Simulation summary

At the GGA-PBE level, a neutral O vacancy (3-fold site) in InGaAl2O6 [R3] (40-atom cell, from the pure elements) shows an energy of formation of 4.82 eV. At the GGA-PBE level, a neutral Mo-on-S antisite (Mo_S) in a sheet of MoS2 (Mo-rich limit, 36-atom supercell) shows an energy of formation of 3.82 eV. According to DFT-LDA, a neutral Fe-on-Li antisite (Fe_Li) (site 1 of 2) in Li2FeNiO4 [No. 119] (32 atoms per supercell, pure elements as reference) has an energy of formation of 2.51 eV. According to GGA-PBE, a neutral Mg-site vacancy (V_Mg) (site 1 of 6) in MgAg [No. 156] (Mg-rich limit, 48-atom supercell) (remark: doubtful: it includes the strain energy of another functional's geometry) has an energy of formation of 0.82 eV. According to MACE-MPA-0 (machine-learned potential), a neutral Ca-on-Mg antisite (Ca_Mg) in CaMg3O8 [No. 148] (24 atoms per supercell, pure elements as reference) has an energy of formation of -0.33 eV. At the MACE-MPA-0 (machine-learned potential) level, a neutral O interstitial defect (O_i) in omega-phase Ti (36 atoms per supercell, pure elements as reference) shows an energy of formation of -5.88 eV. According to DFT-LDA, a neutral Ga-site vacancy (V_Ga) (site 1 of 2) in γ-GaSe (+2% biaxial (0001) strain, 64-atom supercell, Se-rich conditions) (remark: doubtful: it includes the strain energy of another functional's geometry) has an energy of formation of 1.27 eV. According to DFT-LDA, a neutral C vacancy (next to 2 Hf and 4 Zr) in HfZrC2 [Pmmn] (32-atom cell, from the pure elements) has an energy of formation of 1.27 eV. At the GGA-PBEsol level, a neutral Al vacancy in InAlP2 [Pmc21] (32-atom cell, from the pure elements) shows an energy of formation of 4.95 eV. At the SevenNet-0 (machine-learned potential) level, a neutral Au-site vacancy (V_Au) (6-fold site) in SrAu5 [No. 191] (Au-rich limit, 36-atom supercell) shows an energy of formation of 0.30 eV. According to WC, a neutral H interstitial in YSi2TaO8 [I-4m2] (36-atom cell, from the pure elements) (remark: doubtful: it includes the strain energy of another functional's geometry) has an energy of formation of 1.25 eV. At the PET-MAD-S 1.6+D3(BJ) (machine-learned potential) level, a neutral F interstitial in Mo2SSe2Te [P3m1] (24-atom cell, from the pure elements) shows an energy of formation of -1.17 eV. According to r2SCAN meta-GGA, a neutral Ca-site vacancy (V_Ca) in CaMg4O5 [No. 166] (40 atoms per supercell, pure elements as reference) (remark: doubtful: it includes the strain energy of another functional's geometry) has an energy of formation of 8.03 eV. At the r2SCAN+rVV10 level, a neutral Cu interstitial defect (Cu_i) in SnPbGe2Se4 [No. 6] (32 atoms per supercell, pure elements as reference) (remark: doubtful: it includes the strain energy of another functional's geometry) shows an energy of formation of 0.77 eV. At the PET-MAD-S 1.6 (machine-learned potential) level, a neutral Sn-on-Zn antisite (Sn_Zn) in Ag6ZnSn [No. 25] (32 atoms per supercell, pure elements as reference) shows an energy of formation of 0.16 eV. At the r2SCAN+rVV10 level, a neutral Te vacancy (site 4 of 7) in ScGeBi3Te7 [P3m1] (36-atom cell, from the pure elements) (remark: doubtful) shows an energy of formation of 1.56 eV.